First-principles data

hexagonal gallium nitride, Fe replacing Ga, charge 0, spin 5/2, about C3v symmetry, nucleus: Ga with 4 N at 1.95 to 1.96 Å, 5.19 Å from the atom with the most spin / PBEsol on HSE06 geometries (remark: the isotropic part lacks core polarization) / isotropic ⁶⁹Ga hyperfine coupling a: -0.94 MHz / axial ⁶⁹Ga hyperfine coupling b (A∥ = a + 2b): 0.14 MHz